Simulation summary

| formula | symmetry | functional | remark | net spin moment [μ_B/atom] |
|---|---|---|---|---|
| LuTi4C2O4 | P2/m | r2SCAN meta-GGA | - | 0.00 |
| Na2SbAsTe4 | P2/m | r2SCAN+rVV10 | - | 0.00 |
| CdTa2O6 | P-31m | HSE06 hybrid DFT | - | 0.00 |
| Hf3Pt2CuInSn2 | P3m1 | r2SCAN meta-GGA | - | 0.00 |
| LaGa6 | P4/nbm | r2SCAN meta-GGA | - | 0.00 |
| Mg11As4Se5 | I-4m2 | r2SCAN meta-GGA | - | 0.00 |
| Ni21Ga2B6 | Fm-3m | r2SCAN meta-GGA | the magnetic order is undecided | 0.07 |
| YCu4O8 | P-1 | r2SCAN meta-GGA | the magnetic order is undecided | 0.08 |
| FeBi2 | I4/mcm | r2SCAN meta-GGA | - | 0.00 |
| AgSi2H2Br | P21/m | r2SCAN meta-GGA | - | 0.00 |
| cristobalite-type BAsO4 | - | r2SCAN+rVV10 | - | 0.00 |
| LuSc4RhPd3Cu | P4/nmm | r2SCAN meta-GGA | - | 0.00 |
| Hf26C | Im-3m | r2SCAN meta-GGA | the magnetic order is undecided | 0.03 |
| BaSc8Sn2Te8 | P2/m | r2SCAN meta-GGA | - | 0.00 |
| Cs2LiTaS4 | C2 | r2SCAN meta-GGA | - | 0.00 |
| Cs3Sc8Zr4O8N8 | P321 | r2SCAN meta-GGA | - | 0.00 |
| ZnSb2F8 | C2/m | r2SCAN+rVV10 | - | 0.00 |
| LiHf2ZrRu2Ir3Al2Si | P3m1 | r2SCAN meta-GGA | - | 0.00 |
| Sm2ZnNiO6 | P21/c | r2SCAN meta-GGA | 4f moments left out | 0.00 |
| AlSi4C4N | P3m1 | r2SCAN meta-GGA | - | 0.00 |
| CsSnCl3 | Pnma | r2SCAN+rVV10 | - | 0.00 |
| Sc2PtSi6 | Cmmm | r2SCAN meta-GGA | - | 0.00 |
| Cs2Ba2SrO4 | P-3m1 | r2SCAN+rVV10 | - | 0.00 |
| LaVO4 | I41/a | r2SCAN meta-GGA | - | 0.00 |
| Ca4ZnO5 | I4/m | r2SCAN meta-GGA | - | 0.00 |
| inverse spinel Cd2SnO4 | Imma | r2SCAN meta-GGA | - | 0.00 |
| ZnVF7 | Imma | r2SCAN+rVV10 | - | 0.00 |
| CoBeP | Pnma | r2SCAN meta-GGA | - | 0.00 |
| Cu8NiIn7Te16 | P-4 | r2SCAN meta-GGA | - | 0.00 |
| Mg3In36CrN40 | Pm | r2SCAN meta-GGA | - | 0.00 |
| CsTlMgSnO4 | R3c | r2SCAN meta-GGA | - | 0.00 |
| Mg23RuW8O48 | P1 | r2SCANh | - | 0.00 |